DFT results

[r²SCAN] N vacancy with added F near the interface of SiO2 on the polar faces of GaN, 1.3 Å into the GaN from interface 1, the Ga face, (0001), of GaN against SiO2 (remark: one site in one model; a metastable level in HSE06; its depth differs with its charge; the same calculation in HSE06 missed its lab check): thermodynamic charge transition level ε(+2/+1) referenced to the GaN valence band maximum = 1.54 eV, thermodynamic charge transition level ε(+1/0) referenced to the GaN valence band maximum = 1.54 eV
[HSE06] an O vacancy near the interface of Al2O3 on GaN(0001), 2.7 Å into the amorphous Al2O3 from interface 1, the Ga face, (0001), of GaN against Al2O3, at a site bonded to 3 Al (remark: one site in one model; one charge is only metastable; includes a wider rearrangement of the stack; the carrier is trapped on other atoms nearby; not converged with the cell's size; a lower structure may be missing; this method missed its lab check): thermodynamic charge transition level ε(+2/+1) referenced to the GaN valence band maximum = 4.01 eV, energy from the +2/+1 defect transition level up to the GaN CBM = -0.80 eV, (+2/+1) charge transition level above the VBM of amorphous Al2O3 = 4.72 eV, energy from the +2/+1 transition level up to the amorphous Al2O3 CBM = 0.72 eV
[TASK] N3≡Ga• dangling bond near the Si3N4/GaN polar-face interfaces, 0.6 Å into the GaN from interface 1, the Ga face, (0001), of GaN against Si3N4 (remark: one site in one model; the defect moves or rebonds away from this site; the same calculation in HSE06 failed its lab check on Si and SiC): thermodynamic charge transition level ε(+1/-1) referenced to the GaN valence band maximum = 1.99 eV
[r²SCAN] N vacancy near the interface of pseudomorphic Al0.25Ga0.75N on GaN(0001), 0.9 Å into the GaN from interface 2, the N face, (000-1), of GaN against Al0.25Ga0.75N, at a site bonded to 1 Al + 3 Ga (remark: one site in one model; a metastable level in HSE06; the same calculation in HSE06 missed its lab check): thermodynamic charge transition level ε(+3/+2) referenced to the GaN valence band maximum = 0.04 eV
[HISS] Ga dangling bond (backed by three N) with Ge in place of the Ga near the interface of Al2SiO5 on GaN(0001), 0.8 Å into the GaN from interface 1, the Ga face, (0001), of GaN against Al2SiO5 (remark: one site in one model; the same calculation in HSE06 missed its lab check): thermodynamic charge transition level ε(+2/+1) referenced to the GaN valence band maximum = 1.55 eV, thermodynamic charge transition level ε(+1/0) referenced to the GaN valence band maximum = 2.21 eV
[HISS] an N dangling bond (backed by three Ga) near the interface of HfO2 on GaN(0001), 1.3 Å into the GaN from interface 2, the N face, (000-1), of GaN against HfO2 (remark: one site in one model; the defect moves or rebonds away from this site; the same calculation in HSE06 failed its lab check on Si and SiC): thermodynamic charge transition level ε(+1/-1) referenced to the GaN valence band maximum = 1.82 eV